Q: What does HSE06 give for a Ru atom occupying a Rh lattice site (RuRh) in ScRh₂NiB (space group P4/mmm) (1 in 12) (remark: doubtful: it includes the strain energy of another functional's geometry)?
A: The substitution energy is 1.0 eV.

Q: What does r²SCAN+D3(BJ) give for a Br atom occupying a Te lattice site (BrTe) (site 3 of 3) in Pt₅Se₇Te₃ (space group P1) (1 in 6)?
A: The substitution energy is 0.5 eV.